First-principles data

According to PBEsol, B1 BaS (+1% biaxial strain in the (001) plane) (remark: doubtful) has a m_e* of 0.43 m₀.
According to PBE, CuAu-I Ga0.5Al0.5As (+0.8% uniaxial strain along [001]) (remark: doubtful) has a m_e* of 0.08 m₀.
According to PBEsol, GaAl2N3 (space group P3m1) (remark: doubtful) has a m_e* of 0.25 m₀.
Measurements on unstrained SiC (zincblende, F-43m) find an electron mass of 0.31 m_e. At the GFN1-xTB (tight binding) level, 3C-SiC (+1.5% biaxial strain in the (110) plane) shows a m_e* of 0.44 m₀.
At the LDA level, cubic ZrPtGe (space group F-43m, No. 216) shows a m_e* of 1.10 m₀.
At the LDA level, trigonal TiSiC2 (space group P3m1, No. 156) (remark: doubtful) shows a m_e* of 0.24 m₀.
At the PBEsol+D3(BJ) level, Na5Li3Te4 (space group P-43m) shows a m_e* of 0.23 m₀.
According to PBEsol, rhombohedral ordered CuIn0.5Al0.5O2 (space group R-3m, No. 166) has a m_e* of 0.53 m₀.